Simulation summary

compound & symmetry & case & theory & result \\
\hline
AgSnBi intermetallic & I4mm & (100) slab, 8.4 Å thick & DFT (LDA) & density of states within about 0.2 eV of the Fermi level 0.511 states/eV per atom \\
LaGaGe & P3m1 & Cu substituting for Ga, 1 in 8 & PET-MAD-S 1.6 (machine-learned potential) & substitution energy 0.1 eV \\
Cd1 Mg1 S1 Te1 & I2$_{1}$2$_{1}$2$_{1}$ & - & r2SCAN+rVV10 & calculated widest gap near the Fermi level 1.685 eV; calculated gap between filled and empty levels 1.685 eV \\
HfTiMoCu & P4mm & neutral Mo vacancy, 32-atom cell & DFT-r2SCAN & largest shift of a host atom 0.061 Å \\